At the TM level, a neutral V_{In} center in MgRh2In [No. 123] (calculated in a cell of 32 atoms) shows a density of states within about 0.4 eV of the Fermi level of 0.530 states/eV per atom.

At the HSE level, a neutral Al-on-Mo antisite in Mo2Al [P-3m1] (27-atom cell) shows a density of states within about 0.4 eV of the Fermi level of 0.371 states/eV per atom.

According to r²SCAN, a neutral Ga_{Ir} center (site 3 of 3) in Ca2Ir4ZnGa3 [No. 115] (calculated in a cell of 30 atoms) has a density of states within about 0.4 eV of the Fermi level of 0.418 states/eV per atom.

At the GGA-PBEsol level, ZrFeCoGa [No. 216] shows a density of states within about 0.4 eV of the Fermi level of 0.535 states/eV per atom.

At the DFT-LDA level, a Ge_{P} center (next to 1 Al and 3 Ga) in Ga2Al3N3P2 [No. 160] (1 of 8 replaced) shows a density of states within about 0.4 eV of the Fermi level of 0.118 states/eV per atom.

At the r²SCAN+SOC level, a neutral C_{i} center in Y3PtGa3Sn2 [No. 157] (calculated in a cell of 27 atoms) shows a density of states within about 0.4 eV of the Fermi level of 0.386 states/eV per atom.

According to r²SCAN, a Cu_{Si} center (6-fold site) in Zr2Ni12Si7 [No. 147] (1 of 14 replaced) (remark: doubtful: the average over energy may be far from the value at the Fermi level itself, and can even change the other way) has a density of states within about 0.4 eV of the Fermi level of 0.526 states/eV per atom.

At the optB88-vdW level, Co3AgCu3 [No. 107] shows a density of states within about 0.4 eV of the Fermi level of 0.828 states/eV per atom, a spin polarisation near the Fermi level of -59.65 % and a largest spin moment on one atom of 1.605 μB.